Formula & System & Functional & Remark & Result \\
\hline
Si(110), with one H on each top Si atom & etch step (*Si)Si(OH)3 + H2O(g) → *SiH + Si(OH)4(g) (H2O breaking the last Si-Si back bond; once the site has reacted with 2 H2O), 1.25 nm² cell & r²SCAN+rVV10 & its k-points omit Γ, so the gap may be too wide; may include the relief of strain in an etched pit & highest occupied eigenvalue of the reacted slab, referenced to the vacuum level, with no gas-phase products present -5.35 eV; vacuum-aligned lowest unoccupied level of the product slab, free of gaseous products -3.23 eV \\
Cl-terminated Si0.5Ge0.5(100)-(2×1) with one Cl per dimer atom & etch step Cl2(g) → Cl (held as an anion, near the surface but with no covalent bond to it) + Cl (on the site's neighbour Ge and the site's own Si), with the surface's Ge-Si (the named bond) parted (the first reaction of Cl2 near the Si-Ge dimer bond of (*Ge)2(*GeCl)SiCl), near the site: one Ge that starts bonded to Cl at 2.16, Si at 2.40, Si at 2.41 and Si at 2.46 Å, 1.22 nm² cell & r²SCAN+rVV10 & its k-points omit Γ, so the gap may be too wide; one random arrangement of the alloy & E_HOMO (slab, before reaction, vs. vacuum) -6.30 eV; lowest unoccupied level of the slab relative to the vacuum level before reaction -4.82 eV \\